Simulation summary

Task: estimate the optB88-vdW//rev-vdW-DF2 result for SiH3Cl adsorbed on Si-terminated TaSi2(10-12) (remark: the same calculation in rev-vdW-DF2 missed its lab check).
Answer: E_ads (negative if bound) -0.81 eV and ΔE_form with SiH₄, HCl and H₂ gases as the energy reference -1.59 eV

Task: estimate the r²SCAN+rVV10 result for Ti(OMe)4 adsorbed on amorphous SiO2 with 4.1 OH per nm² (coverage 0.69 per nm², intact) (remark: this method missed its lab check; one small patch, and a learned potential made the glass; counts from the monomer, though the vapour can be largely dimers; the surface is metastable, as it has a lower form).
Answer: adsorption energy E_ads (negative = exothermic) -1.45 eV

Q: What does HSE06-D3//r²SCAN+rVV10 give for aniline adsorbed on β-Si3N4(0001) with 6.0 OH and 6.0 NH per nm² (coverage 0.67 per nm², intact) (remark: not checked against measurements; the surface is metastable, as it has a lower form)?
A: The adsorption energy E_ads (negative = exothermic) is -0.83 eV.

Q: What does rev-vdW-DF2//r²SCAN+rVV10 give for SiMe4 adsorbed on bare Si(100), with buckled dimers (p(2×2)) (coverage 0.85 per nm², intact) (remark: the same calculation in r2SCAN+rVV10 missed its lab check)?
A: The adsorption energy E_ads (negative = exothermic) is -0.48 eV.

Task: estimate the r²SCAN+rVV10 result for SiMe2Cl2 adsorbed on hydroxylated α-Al2O3(0001), with 15.3 bridging OH per nm² (coverage 0.73 per nm², intact) (remark: not checked against measurements).
Answer: adsorption energy E_ads (negative = exothermic) -0.54 eV

Q: What does rev-vdW-DF2//r²SCAN+rVV10 give for PH₃ adsorbate on a clean In₀.₅Ga₀.₅As(110) substrate (coverage 0.69 per nm², intact) (remark: the same calculation in r2SCAN+rVV10 missed its lab check; the alloy is an ordered stand-in)?
A: The adsorption energy E_ads (negative = exothermic) is -0.63 eV.

Task: estimate the vdW-DF2 result for atomic Cl adsorbed on W(110), with half a layer of O in threefold hollows (2×1) (coverage 0.88 per nm²) (remark: not checked against measurements).
Answer: adsorption energy E_ads (negative = exothermic) -3.20 eV and adsorption energy with respect to 1/2 Cl₂(g) -2.07 eV

Q: What does ωB97M-V//r²SCAN+rVV10 give for Sn(NMe2)4 adsorbed on AlN(0001), with NH2 on three in four of the top Al atoms and NH3 on the rest (coverage 1.00 per nm², intact) (remark: not checked against measurements; the slab has an unscreened polarization field)?
A: The adsorption energy E_ads (negative = exothermic) is -0.82 eV.

Q: What does rev-vdW-DF2 give for CH₃N(CH₃)CCH on the Al/Ni-terminated (110) surface of NiAl (remark: this method missed its lab check)?
A: The E_ads (negative if bound) is -2.44 eV and the ΔE_form with CH₄, NH₃ and H₂ gases as the energy reference is 4.32 eV.

Q: What does rev-vdW-DF2 give for CH3CHNC(CH3)NC(CH2)CH3 adsorbed on Ni-terminated δ-Ni2Si(100) (axes b < a < c) (remark: this method missed its lab check)?
A: The E_ads (negative if bound) is -3.11 eV and the ΔE_form with CH₄, NH₃ and H₂ gases as the energy reference is 5.67 eV.

Task: estimate the RPBE result for AsH3 adsorbed on bare Rh(111) (coverage 1.01 per nm², intact) (remark: the same calculation in r2SCAN+rVV10 missed its lab check; at best metastable, as a reacted form is lower in r2SCAN+rVV10).
Answer: adsorption energy E_ads (negative = exothermic) -0.74 eV

Q: What does rev-vdW-DF2//r²SCAN+rVV10 give for adsorption system of PCl₃ on hydroxylated TiO₂(001) (anatase), 4.7 terminal OH nm^-2 (coverage 0.78 per nm², intact) (remark: not checked against measurements; the real surface's reconstruction is left out)?
A: The adsorption energy E_ads (negative = exothermic) is -0.44 eV.

Q: What does rev-vdW-DF2 give for Ru(acac)2(CO)2 adsorbed on Al-terminated RuAl(100) (acac: acetylacetonate) (remark: this method missed its lab check)?
A: The E_ads (negative if bound) is -4.07 eV and the formation energy (reference phases: Ru(s), CH₄(g), H₂O(g), H₂(g)) is 10.34 eV.

Task: estimate the rev-vdW-DF2 result for F adatom on clean Ti(0001) (coverage 0.84 per nm²) (remark: the same calculation in r2SCAN+rVV10 missed its lab check; the program warned about an electronic state).
Answer: adsorption energy E_ads (negative = exothermic) -6.75 eV and adsorption energy with respect to 1/2 F₂(g) -5.57 eV

Q: What does HSE06-D3//r²SCAN+rVV10 give for adsorbed HBr on rutile SnO₂(110) after fluorination to 4.7 terminal plus 4.7 bridging F per nm² (coverage 0.78 per nm², intact) (remark: not checked against measurements; depends on the slab's thickness)?
A: The adsorption energy E_ads (negative = exothermic) is -0.35 eV.

Q: What does HSE06-D3//r²SCAN+rVV10 give for TiF₄ on clean monoclinic ZrO₂(1̄11) (coverage 0.75 per nm², intact) (remark: not checked against measurements)?
A: The adsorption energy E_ads (negative = exothermic) is -2.94 eV.

Task: estimate the RPBE-D3//r²SCAN+rVV10 result for TaCl₅ adsorbed on Cl-terminated Ge(100)-(2×1) with one Cl per dimer atom (coverage 0.78 per nm², intact) (remark: not checked against measurements).
Answer: adsorption energy E_ads (negative = exothermic) -0.20 eV

Q: What does r²SCAN+rVV10//rev-vdW-DF2 give for SiH₂Cl₂_ad on the CoSi(100) facet terminated by both Co and Si in the presence of 20.5 preadsorbed cobalt atoms per nm² (1.17 nm² cell) (remark: the same calculation in rev-vdW-DF2 missed its lab check on clean surfaces; the energy of spin polarization is rev-vdW-DF2's; it may split as it lands; the slab's lower magnetic state isn't used)?
A: The E_ads (negative if bound) is -0.97 eV.

Task: estimate the r²SCAN+rVV10//rev-vdW-DF2 result for Mo(321) with adsorbed MoOCl₂ (remark: the same calculation in rev-vdW-DF2 missed its lab check; some starts fell apart, so it may be short-lived).
Answer: E_ads (negative if bound) -6.58 eV and formation energy (reference phases: Mo(s), HCl(g), H₂O(g), H₂(g)) -5.62 eV

Task: estimate the RPBE//rev-vdW-DF2 result for Ru(hfac)2(CO)2 adsorbed on Ru(0001) (hfac: hexafluoroacetylacetonate) (remark: the same calculation in rev-vdW-DF2 missed its lab check).
Answer: E_ads (negative if bound) 1.03 eV and formation energy with Ru(s), CH₄(g), H₂O(g), HF(g) and H₂(g) as reference species 27.76 eV

Task: estimate the RPBE-D3//r²SCAN+rVV10 result for CH₃ adsorbed on hydroxylated monoclinic HfO₂(1̄11) with 2.3 × 10¹⁴ terminal and 2.3 × 10¹⁴ bridging OH per cm² (coverage 0.76 per nm², intact) (remark: not checked against measurements).
Answer: adsorption energy E_ads (negative = exothermic) -0.45 eV

Q: What does optB88-vdW//rev-vdW-DF2 give for Mo((CH3)3CN)2(N(CH3)2)2 adsorbed on Mo/N-terminated β-Mo2N(001) (remark: the same calculation in rev-vdW-DF2 missed its lab check)?
A: The E_ads (negative if bound) is -5.58 eV and the formation energy (reference phases: Mo(s), CH₄(g), NH₃(g), H₂(g)) is 4.54 eV.

Q: What does ωB97M-V//r²SCAN+rVV10 give for AlMe2Cl adsorbed on fluorinated bixbyite In2O3(111), with 3.4 bridging F per nm² (coverage 0.56 per nm², intact) (remark: not checked against measurements; counts from the monomer, though the vapour can be largely dimers; at best metastable, as a reacted form is lower in r2SCAN+rVV10)?
A: The adsorption energy E_ads (negative = exothermic) is -2.45 eV.

Task: estimate the vdW-DF2 result for atomic Cl adsorbed on bare Cu(100) (coverage 0.99 per nm²) (remark: the same calculation in r2SCAN+rVV10 missed its lab check).
Answer: adsorption energy E_ads (negative = exothermic) -3.04 eV and adsorption energy with respect to 1/2 Cl₂(g) -1.90 eV

Q: What does r²SCAN+rVV10 give for SiH₄ adsorbed on the clean La₂O₃(0001) surface of the hexagonal phase (coverage 0.83 per nm², intact) (remark: not checked against measurements)?
A: The adsorption energy E_ads (negative = exothermic) is -0.57 eV.

Q: What does optB88-vdW//rev-vdW-DF2 give for cyclo-[CH₂CH₂CH₂CHCH] on Al-terminated Al₃Ti(110) (remark: the same calculation in rev-vdW-DF2 missed its lab check)?
A: The E_ads (negative if bound) is -0.59 eV and the formation energy w.r.t. CH₄(g) + H₂(g) is 4.22 eV.

Q: What does r²SCAN+rVV10 give for CoCp(CO)2 adsorbed on a free monolayer of MoS2 (coverage 0.72 per nm², intact) (remark: not checked against measurements)?
A: The adsorption energy E_ads (negative = exothermic) is -0.53 eV.

Q: What does RPBE//rev-vdW-DF2 give for Ir(EtCp)(chd) adsorbed on Ir(211) precovered with 7.7 O per nm² (1.82 nm² cell, chd: 1,3-cyclohexadiene) (remark: the same calculation in rev-vdW-DF2 missed its lab check on clean surfaces)?
A: The E_ads (negative if bound) is 0.00 eV.

Task: estimate the rev-vdW-DF2 result for MeOH adsorbed on bare cubic TaN(100), distorted (coverage 0.65 per nm², intact) (remark: the same calculation in r2SCAN+rVV10 missed its lab check; the thin slab distorts; the surface is metastable, as it has a lower form).
Answer: adsorption energy E_ads (negative = exothermic) -1.06 eV

Task: estimate the r²SCAN+rVV10//rev-vdW-DF2 result for Al(C2H5)3 adsorbed on Al-terminated θ-CuAl2(001) precovered with 15.7 Al per nm² (1.46 nm² cell) (remark: the same calculation in rev-vdW-DF2 missed its lab check on clean surfaces).
Answer: E_ads (negative if bound) -1.32 eV and shift in adsorption energy vs. the clean surface (positive if weaker) 0.02 eV

Task: estimate the ωB97M-V//r²SCAN+rVV10 result for MgCp2 adsorbed on fluorinated β-Ga2O3(010), with 2.9 terminal F and 8.7 bridging F per nm² (coverage 0.73 per nm², intact) (remark: not checked against measurements; partly dissociated, with a bond stretched by over 18%; the surface is metastable, as it has a lower form; a bond of the surface opens).
Answer: adsorption energy E_ads (negative = exothermic) -3.38 eV

Task: estimate the r²SCAN+rVV10//rev-vdW-DF2 result for adsorbed CH₃NHCH₂CH₂N(CH₃)CH₃ on Si-terminated CoSi₂(111) (remark: the same calculation in rev-vdW-DF2 missed its lab check).
Answer: E_ads (negative if bound) -2.05 eV and ΔE_form with CH₄, NH₃ and H₂ gases as the energy reference 3.56 eV